| Crystal | Case | Functional | Remark | Result |
|---|---|---|---|---|
| amorphous indium gallium zinc oxide with an atomic ratio of In:Ga:Zn = 3:2:1 | O atom (bonded to 2 In and 1 Ga; 3.40 Å from the defect) at interstitial H (charge -1; as a hydroxyl; nearest metals Ga at 2.3 Å, Ga at 2.6 Å, Zn at 2.6 Å, Ga at 2.7 Å and In at 2.9 Å) | r2SCAN | not checked against measurements; a learned potential made the glass; it may ionize in a larger cell; metals trap two of the electrons, and in HSE06 such forms are almost never as stable as charge +1; without the cell's charged background, about 0.2 eV higher per unit of positive charge; with the core hole its sign may differ | initial-state ΔBE(O 1s) vs. the O mean in the defect-free film -0.33 eV; O 1s BE shift (initial state only, same atom, defective minus pristine) -0.15 eV |
| amorphous indium gallium zinc oxide with an atomic ratio of In:Ga:Zn = 5:1:6 | O atom (bonded to 4 In; 3.16 Å from the defect) at an O vacancy with one H 2.7 Å away (charge -1; as H on metal; the missing O was bonded to 1 In, 1 Ga and 1 Zn; the metals nearest to the vacant site are Ga at 1.6 Å, Zn at 1.7 Å, In at 2.3 Å, Zn at 3.2 Å and Zn at 3.7 Å) | r2SCAN | not checked against measurements; a learned potential made the glass; it may ionize in a larger cell; metals trap two of the electrons, and in HSE06 such forms are almost never as stable as charge +1; without the cell's charged background, about 0.2 eV higher per unit of positive charge; with the core hole its sign may differ | initial-state ΔBE(O 1s) vs. the O mean in the defect-free film -0.09 eV; O 1s BE shift (initial state only, same atom, defective minus pristine) 0.09 eV |
| amorphous oxide of In and Ga in the atomic ratio 1:1 | O atom (bonded to 3 In and 1 Ga; 3.32 Å from the defect) at an O vacancy holding one H (charge -1; as H on metal; the missing O was bonded to 1 In and 2 Ga; nearest metals Ga at 1.7 Å, In at 2.0 Å, Ga at 3.0 Å, Ga at 3.5 Å and Ga at 3.5 Å) | r2SCAN | not checked against measurements; a learned potential made the glass; it may ionize in a larger cell; metals trap two of the electrons, and in HSE06 such forms are almost never as stable as charge +1; includes a lasting rearrangement of the glass; without the cell's charged background, about 0.2 eV higher per unit of positive charge; with the core hole its sign may differ | initial-state ΔBE(O 1s) vs. the O mean in the defect-free film 0.35 eV; O 1s BE shift (initial state only, same atom, defective minus pristine) 0.09 eV |
| amorphous phase of InGaZnO4 (3 K/ps quench) | O atom (bonded to 3 In; 2.22 Å from the defect) at interstitial H (charge -1; as a hydroxyl; nearest metals Zn at 2.5 Å, In at 2.6 Å, In at 2.7 Å, In at 2.7 Å and In at 2.7 Å) | r2SCAN | not checked against measurements; a learned potential made the glass; metals trap two of the electrons, and in HSE06 such forms are almost never as stable as charge +1; includes a lasting rearrangement of the glass; without the cell's charged background, about 0.2 eV higher per unit of positive charge; with the core hole its sign may differ | initial-state ΔBE(O 1s) vs. the O mean in the defect-free film -0.53 eV; O 1s BE shift (initial state only, same atom, defective minus pristine) -0.02 eV |
| amorphous indium gallium zinc oxide with an atomic ratio of In:Ga:Zn = 1:1:2 | O atom (neighbours Ga at 1.81 Å (which has 4 O), Ga at 2.01 Å (4 O), In at 2.11 Å (4 O); 2.4 Å from the defect) at interstitial H (charge -1; as H on metal; nearest metals Ga at 1.6 Å, In at 2.2 Å, Zn at 2.6 Å, Zn at 2.7 Å and Ga at 3.6 Å) | r2SCAN | not checked against measurements; a learned potential made the glass; usually not the lowest form at this charge; includes a lasting rearrangement of the glass; without the cell's charged background, about 0.2 eV higher per unit of positive charge; with the core hole its sign may differ | initial-state ΔBE(O 1s) vs. the O mean in the defect-free film -0.15 eV; O 1s BE shift (initial state only, same atom, defective minus pristine) -0.93 eV |
| amorphous In-Zn oxide (In:Zn = 1:1) | O atom (bonded to 1 In and 3 Zn; 3.32 Å from the defect) at interstitial H (charge +1; as a hydroxyl; nearest metals In at 2.4 Å, Zn at 2.4 Å, In at 2.7 Å, Zn at 2.7 Å and In at 2.7 Å) | r2SCAN | not checked against measurements; a learned potential made the glass; without the cell's charged background, about 0.2 eV higher per unit of positive charge; with the core hole its sign may differ | initial-state ΔBE(O 1s) vs. the O mean in the defect-free film 0.07 eV; O 1s BE shift (initial state only, same atom, defective minus pristine) 0.00 eV |
| amorphous oxide of In and Ga in the atomic ratio 1:5 | O atom (bonded to 4 Ga; 3.89 Å from the defect) at interstitial H (charge +1; as a hydroxyl; nearest metals Ga at 2.4 Å, Ga at 2.5 Å, Ga at 2.9 Å, In at 3.0 Å and Ga at 3.1 Å) | r2SCAN | not checked against measurements; a learned potential made the glass; includes a lasting rearrangement of the glass; without the cell's charged background, about 0.2 eV higher per unit of positive charge; with the core hole its sign may differ | initial-state ΔBE(O 1s) vs. the O mean in the defect-free film 0.36 eV; O 1s BE shift (initial state only, same atom, defective minus pristine) -0.04 eV |
| amorphous indium gallium zinc oxide with an atomic ratio of In:Ga:Zn = 4:1:1 | O atom (bonded to 4 In; to 3 In without the defect; 3.73 Å from the defect) at interstitial H (charge -1; as a hydroxyl; nearest metals In at 2.6 Å, In at 2.6 Å, In at 2.7 Å, Ga at 3.1 Å and In at 3.1 Å) | r2SCAN | not checked against measurements; a learned potential made the glass; metals trap two of the electrons, and in HSE06 such forms are almost never as stable as charge +1; includes a lasting rearrangement of the glass; without the cell's charged background, about 0.2 eV higher per unit of positive charge; with the core hole its sign may differ | initial-state ΔBE(O 1s) vs. the O mean in the defect-free film -0.26 eV; O 1s BE shift (initial state only, same atom, defective minus pristine) 0.17 eV |
| amorphous oxide of Ga and Zn in the atomic ratio 1:1 | O atom (bonded to 1 Ga and 3 Zn; 3.92 Å from the defect) at interstitial H (charge +1; as a hydroxyl; nearest metals Zn at 2.5 Å, Ga at 2.5 Å, Zn at 2.5 Å, Zn at 2.6 Å and Ga at 2.8 Å) | r2SCAN | not checked against measurements; a learned potential made the glass; includes a lasting rearrangement of the glass; without the cell's charged background, about 0.2 eV higher per unit of positive charge; with the core hole its sign may differ | initial-state ΔBE(O 1s) vs. the O mean in the defect-free film 0.18 eV; O 1s BE shift (initial state only, same atom, defective minus pristine) 0.10 eV |
| amorphous oxide of In and Zn in the atomic ratio 1:2 | O atom (bonded to 2 In and 1 Zn; 2.97 Å from the defect) at an O vacancy (charge +2; the missing O was bonded to 1 In and 3 Zn; nearest metals Zn at 2.5 Å, In at 2.8 Å, Zn at 2.9 Å, Zn at 3.0 Å and Zn at 3.1 Å) | r2SCAN | not checked against measurements; a learned potential made the glass; without the cell's charged background, about 0.2 eV higher per unit of positive charge; with the core hole its sign may differ | initial-state ΔBE(O 1s) vs. the O mean in the defect-free film 0.25 eV; O 1s BE shift (initial state only, same atom, defective minus pristine) 0.33 eV |
| amorphous indium gallium zinc oxide with an atomic ratio of In:Ga:Zn = 2:1:3 | O atom (bonded to 1 Ga and 3 Zn; 3.16 Å from the defect) at an O vacancy holding one H (charge +1; as H on metal; the missing O was bonded to 1 In and 2 Zn; nearest metals Zn at 1.8 Å, In at 2.0 Å, Zn at 2.6 Å, Zn at 3.4 Å and Zn at 3.4 Å) | r2SCAN | not checked against measurements; a learned potential made the glass; without the cell's charged background, about 0.2 eV higher per unit of positive charge; with the core hole its sign may differ | initial-state ΔBE(O 1s) vs. the O mean in the defect-free film 0.70 eV; O 1s BE shift (initial state only, same atom, defective minus pristine) 0.26 eV |
| amorphous In-Ga-Zn oxide (In:Ga:Zn = 3:1:1) | O atom (bonded to 1 In, 1 Ga and 1 Zn; 3.72 Å from the defect) at an O vacancy with one H 3.6 Å away (charge -1; as H on metal; the missing O was bonded to 2 In and 1 Zn; the metals nearest to the vacant site are In at 1.6 Å, In at 2.1 Å, In at 2.2 Å, Zn at 2.6 Å and Zn at 3.1 Å) | r2SCAN | not checked against measurements; a learned potential made the glass; it may ionize in a larger cell; metals trap two of the electrons, and in HSE06 such forms are almost never as stable as charge +1; without the cell's charged background, about 0.2 eV higher per unit of positive charge; with the core hole its sign may differ | initial-state ΔBE(O 1s) vs. the O mean in the defect-free film -0.49 eV; O 1s BE shift (initial state only, same atom, defective minus pristine) 0.01 eV |
| amorphous In-Ga-Zn oxide (In:Ga:Zn = 1:4:1) | O atom (bonded to 2 Ga and 1 Zn; 3.29 Å from the defect) at interstitial H (charge -1; as a hydroxyl; nearest metals Ga at 2.4 Å, Ga at 2.5 Å, Ga at 2.6 Å, Ga at 3.0 Å and In at 3.1 Å) | r2SCAN | not checked against measurements; a learned potential made the glass; metals trap two of the electrons, and in HSE06 such forms are almost never as stable as charge +1; without the cell's charged background, about 0.2 eV higher per unit of positive charge; with the core hole its sign may differ | initial-state ΔBE(O 1s) vs. the O mean in the defect-free film -0.24 eV; O 1s BE shift (initial state only, same atom, defective minus pristine) 0.42 eV |
| amorphous Ga2O3 | interstitial H (charge -1; with two electrons trapped on metals) | r2SCAN | not checked against measurements; a learned potential made the glass; without the cell's charged background, about 0.2 eV higher per unit of positive charge; with the core hole its sign may differ; some sites may ionize in a larger cell; most sites include a lasting rearrangement of the glass | initial-state O 1s binding energy shift (averaged over non-hydroxyl O within 4 Å of the defect, relative to the same atoms in the defect-free structure, mean of 34 sites) -0.09 eV; lowest of 34 per-site averages of the initial-state O 1s XPS binding energy shift for non-hydroxyl oxygen within 4 Å of the defect, with respect to the same atoms in its absence -0.32 eV; O 1s core-level shift ΔEB in the initial-state approximation, averaged over O within 4 Å of the defect excluding hydroxyl groups and referenced to those atoms without the defect (highest value among 34 sites) 0.05 eV |
| amorphous indium gallium zinc oxide with an atomic ratio of In:Ga:Zn = 2:3:1 | O atom (bonded to 2 In and 1 Zn; 2.80 Å from the defect) at interstitial H (charge -1; as H on metal; nearest metals Ga at 1.7 Å, Zn at 1.8 Å, Ga at 2.7 Å, Ga at 3.1 Å and In at 3.2 Å) | r2SCAN | not checked against measurements; a learned potential made the glass; usually not the lowest form at this charge; without the cell's charged background, about 0.2 eV higher per unit of positive charge; with the core hole its sign may differ | initial-state ΔBE(O 1s) vs. the O mean in the defect-free film -0.75 eV; O 1s BE shift (initial state only, same atom, defective minus pristine) -0.18 eV |
| amorphous oxide of Ga and Zn in the atomic ratio 1:5 | O atom (bonded to 1 Ga and 2 Zn; 3.53 Å from the defect) at an O vacancy holding one H (charge +1; as H on metal; the missing O was bonded to 2 Ga and 1 Zn; nearest metals Ga at 1.9 Å, Ga at 2.0 Å, Zn at 2.6 Å, Zn at 3.0 Å and Zn at 3.4 Å) | r2SCAN | not checked against measurements; a learned potential made the glass; without the cell's charged background, about 0.2 eV higher per unit of positive charge; with the core hole its sign may differ | initial-state ΔBE(O 1s) vs. the O mean in the defect-free film 0.26 eV; O 1s BE shift (initial state only, same atom, defective minus pristine) 0.42 eV |
| amorphous oxide of In and Ga in the atomic ratio 1:2 | O atom (bonded to 1 In and 2 Ga; 3.11 Å from the defect) at an O vacancy holding two H (charge +2; as one H on metal and a hydroxyl; the missing O was bonded to 2 Ga; nearest metals Ga at 1.8 Å, Ga at 2.0 Å, Ga at 2.7 Å, In at 3.3 Å and In at 3.5 Å) | r2SCAN | not checked against measurements; a learned potential made the glass; without the cell's charged background, about 0.2 eV higher per unit of positive charge; with the core hole its sign may differ | initial-state ΔBE(O 1s) vs. the O mean in the defect-free film 0.57 eV; O 1s BE shift (initial state only, same atom, defective minus pristine) 0.36 eV |
| amorphous In2O3 (a-In2O3) | O atom (bonded to 3 In; 3.62 Å from the defect) at an O vacancy holding one H (charge +1; as H on metal; the missing O was bonded to 4 In; nearest metals In at 2.3 Å, In at 2.4 Å, In at 2.5 Å, In at 2.6 Å and In at 3.5 Å) | r2SCAN | not checked against measurements; a learned potential made the glass; without the cell's charged background, about 0.2 eV higher per unit of positive charge; with the core hole its sign may differ | initial-state ΔBE(O 1s) vs. the O mean in the defect-free film -0.14 eV; O 1s BE shift (initial state only, same atom, defective minus pristine) 0.06 eV |
| amorphous Ga-Zn oxide (Ga:Zn = 5:1) | O atom (bonded to 3 Ga; 2.64 Å from the defect) (the lower in shift of 2 such) at an O vacancy with one H 4.0 Å away (charge +1; as H on metal; the missing O was bonded to 3 Ga; the metals nearest to the vacant site are Ga at 1.7 Å, Ga at 2.1 Å, Ga at 2.4 Å, Ga at 3.0 Å and Ga at 3.4 Å) | r2SCAN | not checked against measurements; a learned potential made the glass; includes a lasting rearrangement of the glass; without the cell's charged background, about 0.2 eV higher per unit of positive charge; with the core hole its sign may differ | initial-state ΔBE(O 1s) vs. the O mean in the defect-free film -0.39 eV; O 1s BE shift (initial state only, same atom, defective minus pristine) 0.12 eV |
| amorphous indium gallium zinc oxide with an atomic ratio of In:Ga:Zn = 1:3:6 | O atom (bonded to 1 Ga and 2 Zn; 3.78 Å from the defect) at interstitial H (charge +1; as a hydroxyl; nearest metals Zn at 2.5 Å, Ga at 2.7 Å, In at 2.8 Å, Zn at 3.0 Å and Zn at 3.1 Å) | r2SCAN | not checked against measurements; a learned potential made the glass; without the cell's charged background, about 0.2 eV higher per unit of positive charge; with the core hole its sign may differ | initial-state ΔBE(O 1s) vs. the O mean in the defect-free film -0.40 eV; O 1s BE shift (initial state only, same atom, defective minus pristine) -0.07 eV |
| amorphous In-Ga-Zn oxide (In:Ga:Zn = 1:3:2) | O atom (bonded to 3 Ga; 2.70 Å from the defect) at interstitial H (charge -1; as H on metal; nearest metals Ga at 1.8 Å, In at 2.1 Å, Ga at 2.5 Å, Zn at 2.6 Å and Ga at 2.6 Å) | r2SCAN | not checked against measurements; a learned potential made the glass; usually not the lowest form at this charge; without the cell's charged background, about 0.2 eV higher per unit of positive charge; with the core hole its sign may differ | initial-state ΔBE(O 1s) vs. the O mean in the defect-free film 0.45 eV; O 1s BE shift (initial state only, same atom, defective minus pristine) -0.17 eV |
| amorphous Ga-Zn oxide (Ga:Zn = 2:1) | O atom (bonded to 3 Ga; 2.64 Å from the defect) at an O vacancy holding one H (charge -1; as H on metal; the missing O was bonded to 2 Ga and 2 Zn; nearest metals Ga at 1.8 Å, Zn at 2.1 Å, Zn at 2.1 Å, Ga at 2.4 Å and Ga at 3.3 Å) | r2SCAN | not checked against measurements; a learned potential made the glass; metals trap two of the electrons; includes a lasting rearrangement of the glass; without the cell's charged background, about 0.2 eV higher per unit of positive charge; with the core hole its sign may differ | initial-state ΔBE(O 1s) vs. the O mean in the defect-free film 0.10 eV; O 1s BE shift (initial state only, same atom, defective minus pristine) -0.32 eV |
| amorphous oxide of In and Zn in the atomic ratio 1:5 | O atom (bonded to 2 In and 2 Zn; 2.63 Å from the defect) at an O vacancy (charge +2; the missing O was bonded to 2 In and 2 Zn; nearest metals In at 2.2 Å, Zn at 2.2 Å, In at 2.4 Å, Zn at 2.5 Å and Zn at 3.2 Å) | r2SCAN | not checked against measurements; a learned potential made the glass; the structure isn't a minimum in HSE06; without the cell's charged background, about 0.2 eV higher per unit of positive charge; with the core hole its sign may differ | initial-state ΔBE(O 1s) vs. the O mean in the defect-free film 0.35 eV; O 1s BE shift (initial state only, same atom, defective minus pristine) 0.61 eV |
| amorphous oxide of In and Ga in the atomic ratio 3:1 | O atom (bonded to 4 In; 3.13 Å from the defect) at interstitial H (charge -1; as H on metal; nearest metals In at 1.8 Å, In at 1.9 Å, In at 2.9 Å, In at 3.2 Å and In at 3.3 Å) | r2SCAN | not checked against measurements; a learned potential made the glass; usually not the lowest form at this charge; without the cell's charged background, about 0.2 eV higher per unit of positive charge; with the core hole its sign may differ | initial-state ΔBE(O 1s) vs. the O mean in the defect-free film 0.20 eV; O 1s BE shift (initial state only, same atom, defective minus pristine) 0.07 eV |